Simulation summary

pseudomorphic Rh on Ir(110)
functional: RPBE
remark: the same calculation in r2SCAN+rVV10 missed its lab check on wetting
per-atom energy of deposited monolayer 1 relative to the unstrained bulk metal (negative if the film wets the substrate): -0.35 eV
formation energy per atom of monolayer 2 relative to the unstrained bulk metal: -0.01 eV
formation energy per atom of monolayer 3 relative to the unstrained bulk metal: -0.01 eV
surface energy change Δγ at 1 ML, with the film metal referenced to its bulk: -0.52 J/m2
monolayer binding energy per adatom, relative to atoms in vacuum, for the first ML (> 0 if bound): 5.33 eV
energy of the substrate-capped first monolayer relative to the uncapped overlayer, per film atom: 0.39 eV

Au lattice-matched in-plane to an Ag(111) substrate
functional: RPBE
remark: the same calculation in r2SCAN+rVV10 missed its lab check on wetting
per-atom energy of deposited monolayer 1 relative to the unstrained bulk metal (negative if the film wets the substrate): -0.13 eV
formation energy per atom of monolayer 2 relative to the unstrained bulk metal: 0.04 eV
formation energy per atom of monolayer 3 relative to the unstrained bulk metal: 0.04 eV
surface energy change Δγ at 1 ML, with the film metal referenced to its bulk: -0.28 J/m2
monolayer binding energy per adatom, relative to atoms in vacuum, for the first ML (> 0 if bound): 2.59 eV
energy of the substrate-capped first monolayer relative to the uncapped overlayer, per film atom: 0.05 eV

epitaxial Ta film lattice-matched in plane to the bare ZrN(100) substrate
functional: rev-vdW-DF2
remark: the same calculation in r2SCAN+rVV10 missed its lab check on wetting
per-atom energy of deposited monolayer 1 relative to the unstrained bulk metal (negative if the film wets the substrate): 1.37 eV
formation energy per atom of monolayer 2 relative to the unstrained bulk metal: -0.41 eV
formation energy per atom of monolayer 3 relative to the unstrained bulk metal: -0.29 eV
surface energy change Δγ at 1 ML, with the film metal referenced to its bulk: 2.10 J/m2
monolayer binding energy per adatom, relative to atoms in vacuum, for the first ML (> 0 if bound): 6.89 eV

pseudomorphic Ti on bare TiN(111), ending in Ti
functional: RPBE
remark: the same calculation in r2SCAN+rVV10 missed its lab check on wetting; the slab's magnetism may be an artefact
per-atom energy of deposited monolayer 1 relative to the unstrained bulk metal (negative if the film wets the substrate): -0.09 eV
formation energy per atom of monolayer 2 relative to the unstrained bulk metal: -0.02 eV
formation energy per atom of monolayer 3 relative to the unstrained bulk metal: 0.04 eV
surface energy change Δγ at 1 ML, with the film metal referenced to its bulk: -0.20 J/m2
monolayer binding energy per adatom, relative to atoms in vacuum, for the first ML (> 0 if bound): 4.91 eV

pseudomorphic Au on Ir(110)
functional: rev-vdW-DF2
remark: the same calculation in r2SCAN+rVV10 missed its lab check on wetting
per-atom energy of deposited monolayer 1 relative to the unstrained bulk metal (negative if the film wets the substrate): -0.63 eV
formation energy per atom of monolayer 2 relative to the unstrained bulk metal: -0.02 eV
formation energy per atom of monolayer 3 relative to the unstrained bulk metal: -0.01 eV
surface energy change Δγ at 1 ML, with the film metal referenced to its bulk: -0.96 J/m2
monolayer binding energy per adatom, relative to atoms in vacuum, for the first ML (> 0 if bound): 4.00 eV
energy of the substrate-capped first monolayer relative to the uncapped overlayer, per film atom: 1.76 eV

pseudomorphic Ta on Ir(100)
functional: r2SCAN+rVV10
remark: this method missed its lab check on wetting
per-atom energy of deposited monolayer 1 relative to the unstrained bulk metal (negative if the film wets the substrate): -0.46 eV
formation energy per atom of monolayer 2 relative to the unstrained bulk metal: -0.14 eV
formation energy per atom of monolayer 3 relative to the unstrained bulk metal: 0.22 eV
surface energy change Δγ at 1 ML, with the film metal referenced to its bulk: -1.00 J/m2
monolayer binding energy per adatom, relative to atoms in vacuum, for the first ML (> 0 if bound): 8.77 eV
energy of the substrate-capped first monolayer relative to the uncapped overlayer, per film atom: -0.99 eV

pseudomorphic W on Zr(0001)
functional: RPBE
remark: the same calculation in r2SCAN+rVV10 missed its lab check on wetting; the slab's magnetism may be an artefact
per-atom energy of deposited monolayer 1 relative to the unstrained bulk metal (negative if the film wets the substrate): 1.65 eV
formation energy per atom of monolayer 2 relative to the unstrained bulk metal: 0.19 eV
formation energy per atom of monolayer 3 relative to the unstrained bulk metal: 1.02 eV
surface energy change Δγ at 1 ML, with the film metal referenced to its bulk: 2.87 J/m2
monolayer binding energy per adatom, relative to atoms in vacuum, for the first ML (> 0 if bound): 6.01 eV
energy of the substrate-capped first monolayer relative to the uncapped overlayer, per film atom: -0.94 eV

Cu lattice-matched in-plane to an Ni(100) substrate
functional: rev-vdW-DF2
remark: the same calculation in r2SCAN+rVV10 missed its lab check on wetting
per-atom energy of deposited monolayer 1 relative to the unstrained bulk metal (negative if the film wets the substrate): -0.26 eV
surface energy change Δγ at 1 ML, with the film metal referenced to its bulk: -0.67 J/m2
monolayer binding energy per adatom, relative to atoms in vacuum, for the first ML (> 0 if bound): 3.85 eV
energy of the substrate-capped first monolayer relative to the uncapped overlayer, per film atom: 0.41 eV

pseudomorphic Cu on TiN(111), with a full layer of O in the places of the next N
functional: RPBE
remark: the same calculation in r2SCAN+rVV10 missed its lab check on wetting; an idealized termination
per-atom energy of deposited monolayer 1 relative to the unstrained bulk metal (negative if the film wets the substrate): 1.21 eV
formation energy per atom of monolayer 2 relative to the unstrained bulk metal: -0.03 eV
formation energy per atom of monolayer 3 relative to the unstrained bulk metal: 0.22 eV
surface energy change Δγ at 1 ML, with the film metal referenced to its bulk: 2.51 J/m2
monolayer binding energy per adatom, relative to atoms in vacuum, for the first ML (> 0 if bound): 1.83 eV

Zn lattice-matched in-plane to an Mo(100) substrate
functional: rev-vdW-DF2
remark: the same calculation in r2SCAN+rVV10 missed its lab check on wetting
per-atom energy of deposited monolayer 1 relative to the unstrained bulk metal (negative if the film wets the substrate): -1.20 eV
formation energy per atom of monolayer 2 relative to the unstrained bulk metal: 0.06 eV
formation energy per atom of monolayer 3 relative to the unstrained bulk metal: 0.09 eV
surface energy change Δγ at 1 ML, with the film metal referenced to its bulk: -1.94 J/m2
monolayer binding energy per adatom, relative to atoms in vacuum, for the first ML (> 0 if bound): 2.30 eV
energy of the substrate-capped first monolayer relative to the uncapped overlayer, per film atom: 2.05 eV

Pd lattice-matched in-plane to an Nb(110) substrate
functional: r2SCAN+rVV10
remark: this method missed its lab check on wetting; this method wrongly makes the bulk metal magnetic
per-atom energy of deposited monolayer 1 relative to the unstrained bulk metal (negative if the film wets the substrate): -0.92 eV
formation energy per atom of monolayer 2 relative to the unstrained bulk metal: 0.32 eV
formation energy per atom of monolayer 3 relative to the unstrained bulk metal: 0.17 eV
surface energy change Δγ at 1 ML, with the film metal referenced to its bulk: -1.93 J/m2

pseudomorphic Zn on monolayer WS2
functional: r2SCAN+rVV10
remark: this method missed its lab check on wetting
per-atom energy of deposited monolayer 1 relative to the unstrained bulk metal (negative if the film wets the substrate): 0.98 eV
formation energy per atom of monolayer 2 relative to the unstrained bulk metal: 0.27 eV
formation energy per atom of monolayer 3 relative to the unstrained bulk metal: 0.21 eV
surface energy change Δγ at 1 ML, with the film metal referenced to its bulk: 1.81 J/m2
monolayer binding energy per adatom, relative to atoms in vacuum, for the first ML (> 0 if bound): 0.70 eV

Os lattice-matched in-plane to an Nb(100) substrate
functional: RPBE
remark: the same calculation in r2SCAN+rVV10 missed its lab check on wetting
per-atom energy of deposited monolayer 1 relative to the unstrained bulk metal (negative if the film wets the substrate): -0.11 eV
formation energy per atom of monolayer 2 relative to the unstrained bulk metal: 0.96 eV
formation energy per atom of monolayer 3 relative to the unstrained bulk metal: 0.94 eV
surface energy change Δγ at 1 ML, with the film metal referenced to its bulk: -0.15 J/m2
monolayer binding energy per adatom, relative to atoms in vacuum, for the first ML (> 0 if bound): 7.70 eV
energy of the substrate-capped first monolayer relative to the uncapped overlayer, per film atom: -0.09 eV

epitaxial Ti film lattice-matched in plane to the bare MgO(100) substrate
functional: r2SCAN+rVV10
remark: this method missed its lab check on wetting
per-atom energy of deposited monolayer 1 relative to the unstrained bulk metal (negative if the film wets the substrate): 1.16 eV
formation energy per atom of monolayer 2 relative to the unstrained bulk metal: -0.20 eV
formation energy per atom of monolayer 3 relative to the unstrained bulk metal: 0.06 eV
surface energy change Δγ at 1 ML, with the film metal referenced to its bulk: 2.12 J/m2
monolayer binding energy per adatom, relative to atoms in vacuum, for the first ML (> 0 if bound): 3.71 eV

Ta lattice-matched in-plane to an V(100) substrate
functional: PBEsol
remark: the same calculation in r2SCAN+rVV10 missed its lab check on wetting
per-atom energy of deposited monolayer 1 relative to the unstrained bulk metal (negative if the film wets the substrate): 0.04 eV
formation energy per atom of monolayer 2 relative to the unstrained bulk metal: 0.38 eV
formation energy per atom of monolayer 3 relative to the unstrained bulk metal: 0.23 eV
surface energy change Δγ at 1 ML, with the film metal referenced to its bulk: 0.08 J/m2
monolayer binding energy per adatom, relative to atoms in vacuum, for the first ML (> 0 if bound): 8.89 eV
energy of the substrate-capped first monolayer relative to the uncapped overlayer, per film atom: 0.43 eV

pseudomorphic Ni/fcc-Co(100)
functional: rev-vdW-DF2
remark: the same calculation in r2SCAN+rVV10 missed its lab check on wetting
per-atom energy of deposited monolayer 1 relative to the unstrained bulk metal (negative if the film wets the substrate): -0.15 eV
formation energy per atom of monolayer 2 relative to the unstrained bulk metal: 0.03 eV
formation energy per atom of monolayer 3 relative to the unstrained bulk metal: -0.01 eV
surface energy change Δγ at 1 ML, with the film metal referenced to its bulk: -0.40 J/m2
energy of the substrate-capped first monolayer relative to the uncapped overlayer, per film atom: 0.17 eV